Computed values

Crystal	Symmetry	Case	Theory	Remark	Result	expt.
trigonal Mo<sub>4</sub>S<sub>7</sub>Se	P3m1, #156	-	HSE	-	calculated largest energy gap near the Fermi level 1.107 eV; calculated highest occupied to lowest unoccupied eigenvalue gap 1.107 eV	-
rhombohedral BiSbSeTe<sub>2</sub>	R3m, #160	2D slab, 2-layer slab	PBE+D3(BJ)	doubtful: differences from other cells or methods may come from unequal k-meshes, smearings or other settings	electron effective mass m* 0.08 m0	-
trigonal Pt<sub>3</sub>S<sub>2</sub>Se<sub>4</sub>	P3m1, #156	neutral S vacancy defect (site 1 of 2), 36 atoms/cell	SCAN	-	mean density of states in a window of roughly ±0.4 eV centred on E<sub>F</sub> 0.189 states/eV per atom	-
trigonal AlGaN<sub>2</sub>	P3m1, #156	neutral Ga vacancy defect (site 1 of 2), 32 atoms per supercell, pure elements as reference	GGA-PBEsol	-	defect formation enthalpy ΔH<sub>f</sub> 7.50 eV	-
monoclinic hafnium trisulfide (HfS<sub>3</sub>)	P2<sub>1</sub>/m, #11	2D slab, 1 layer thick	PBE0@PBE	-	conduction band minimum below the vacuum level 4.08 eV	-
NbWS2Se2	P-6m2	neutral O interstitial, 24-atom cell	PBE+D3(BJ)	-	largest displacement of a host atom 0.121 angstrom	-
orthorhombic Sn<sub>2</sub>GeSiO<sub>8</sub>	Cmmm, #65	-	HSEsol	-	calculated largest energy gap near the Fermi level 3.201 eV; calculated highest occupied to lowest unoccupied eigenvalue gap 3.201 eV	-
rhombohedral WTiC<sub>2</sub>	R-3m, #166	(11-20)-oriented surface, film 7.6 angstroms in thickness	GGA-PBE	doubtful: it includes the strain energy of another functional's geometry	γ<sub>surf</sub> 3.10 J/m2	-
trigonal NbMoSe<sub>3</sub>Te	P3m1, #156	neutral Mo vacancy defect, 24 atoms per supercell, pure elements as reference	LDA	doubtful: it includes the strain energy of another functional's geometry	defect formation enthalpy ΔH<sub>f</sub> 5.13 eV	-
cubic magnesium (Mg)	Fm-3m, #225	(311)-oriented surface, film 9.5 angstroms in thickness	PBEsol+D3(BJ)	doubtful: it includes the strain energy of another functional's geometry	γ<sub>surf</sub> 1.05 J/m2	Mg (P63/mmc): mean surface energy = 0.79 J/m²
D0a TaNi<sub>3</sub>	-	(100)-oriented surface, film 8.5 angstroms in thickness	LDA	-	E<sub>vac</sub> − E<sub>F</sub> 4.88 eV	-
monoclinic CdZnTe<sub>2</sub>	Cm, #8	(010)-oriented surface, film 6.6 angstroms in thickness	HSE06@PBE	-	calculated smallest valence-to-conduction band gap at the same k-point 2.338 eV	-